crystal & case & theory & O-O bond distance at the defect site [Å] & net spin magnetic moment [μB] \\
\hline
alpha-quartz silicon dioxide & O_i, C1 geometry, q = 0 & r²SCAN & 1.476 & 0 \\